## gas-phase reaction Sb(OH) → Sb + OH
a collision-limit estimate on PBE0-D3(BJ) results
remark: not checked against measurements
log10 of an upper bound on the high-pressure rate constant in s⁻¹ (200 °C): -17.3
log10 of an upper bound on the high-pressure rate constant in s⁻¹ (300 °C): -11.6
log10 of an upper bound on the high-pressure rate constant in s⁻¹ (400 °C): -7.6

## gas-phase reaction MgClBr → MgCl + Br
a collision-limit estimate on ωB97M-V//PBE0-D3(BJ) results
remark: not checked against measurements
log10 of an upper bound on the high-pressure rate constant in s⁻¹ (200 °C): -27.7
log10 of an upper bound on the high-pressure rate constant in s⁻¹ (300 °C): -20.0
log10 of an upper bound on the high-pressure rate constant in s⁻¹ (400 °C): -14.6

## gas-phase reaction InHEt2 → InEt2 + H
a collision-limit estimate on ωB97M-V//PBE0-D3(BJ) results
remark: not checked against measurements
log10 of an upper bound on the high-pressure rate constant in s⁻¹ (200 °C): -16.3
log10 of an upper bound on the high-pressure rate constant in s⁻¹ (300 °C): -10.6
log10 of an upper bound on the high-pressure rate constant in s⁻¹ (400 °C): -6.5

## gas-phase reaction GeCpCl3 → GeCpCl2 + Cl
a collision-limit estimate on r²SCAN-D4//PBE0-D3(BJ) results
remark: not checked against measurements
log10 of an upper bound on the high-pressure rate constant in s⁻¹ (200 °C): -23.2
log10 of an upper bound on the high-pressure rate constant in s⁻¹ (300 °C): -16.1
log10 of an upper bound on the high-pressure rate constant in s⁻¹ (400 °C): -11.1

## the gas-phase reaction Zr(MeCp)2Me(OMe) → Zr(MeCp)Me(OMe) + MeCp
a collision-limit estimate on r²SCAN-D4//PBE0-D3(BJ) results
remark: not checked against measurements
log10 of an upper bound on the high-pressure rate constant in s⁻¹ (200 °C): -17.8
log10 of an upper bound on the high-pressure rate constant in s⁻¹ (300 °C): -10.9
log10 of an upper bound on the high-pressure rate constant in s⁻¹ (400 °C): -6.1

## gas-phase reaction InEtCl2 → InCl2 + Et
a collision-limit estimate on ωB97M(2)//PBE0-D3(BJ) results
remark: not checked against measurements
log10 of an upper bound on the high-pressure rate constant in s⁻¹ (200 °C): -8.2
log10 of an upper bound on the high-pressure rate constant in s⁻¹ (300 °C): -3.4
log10 of an upper bound on the high-pressure rate constant in s⁻¹ (400 °C): 0.0

## gas-phase reaction SnMe3(tBu) → SnMe3 + tBu
a collision-limit estimate on ωB97M-V//PBE0-D3(BJ) results
remark: not checked against measurements
log10 of an upper bound on the high-pressure rate constant in s⁻¹ (200 °C): -7.6
log10 of an upper bound on the high-pressure rate constant in s⁻¹ (300 °C): -2.7
log10 of an upper bound on the high-pressure rate constant in s⁻¹ (400 °C): 0.7

## gas-phase reaction Cu(OMe) → Cu + OMe
a collision-limit estimate on ωB97M-V//PBE0-D3(BJ) results
remark: not checked against measurements
log10 of an upper bound on the high-pressure rate constant in s⁻¹ (200 °C): -10.9
log10 of an upper bound on the high-pressure rate constant in s⁻¹ (300 °C): -6.2
log10 of an upper bound on the high-pressure rate constant in s⁻¹ (400 °C): -3.0

## gas-phase reaction Si(allyl)(NMe2)3 → Si(NMe2)3 + allyl
a collision-limit estimate on CCSD(T)//PBE0-D3(BJ) results
remark: not checked against measurements; the program warned about an electronic state
log10 of an upper bound on the high-pressure rate constant in s⁻¹ (200 °C): -15.5
log10 of an upper bound on the high-pressure rate constant in s⁻¹ (300 °C): -9.3
log10 of an upper bound on the high-pressure rate constant in s⁻¹ (400 °C): -4.9

## gas-phase reaction In(NMe2)2(OiPr) → In(NMe2)(OiPr) + NMe2
a collision-limit estimate on PBE0-D3(BJ) results
remark: not checked against measurements
log10 of an upper bound on the high-pressure rate constant in s⁻¹ (200 °C): -2.5
log10 of an upper bound on the high-pressure rate constant in s⁻¹ (300 °C): 1.4
log10 of an upper bound on the high-pressure rate constant in s⁻¹ (400 °C): 4.1

## the gas-phase reaction Ti(NMe2)3(NiPr2) → Ti(NMe2)3 + NiPr2
a collision-limit estimate on r²SCAN-D4//PBE0-D3(BJ) results
remark: not checked against measurements
log10 of an upper bound on the high-pressure rate constant in s⁻¹ (200 °C): -14.3
log10 of an upper bound on the high-pressure rate constant in s⁻¹ (300 °C): -8.2
log10 of an upper bound on the high-pressure rate constant in s⁻¹ (400 °C): -4.0

## gas-phase reaction Al(NMe2)(OH)2 → Al(NMe2)(OH) + OH
a collision-limit estimate on CCSD(T)//PBE0-D3(BJ) results
remark: not checked against measurements
log10 of an upper bound on the high-pressure rate constant in s⁻¹ (200 °C): -41.2
log10 of an upper bound on the high-pressure rate constant in s⁻¹ (300 °C): -30.9
log10 of an upper bound on the high-pressure rate constant in s⁻¹ (400 °C): -23.6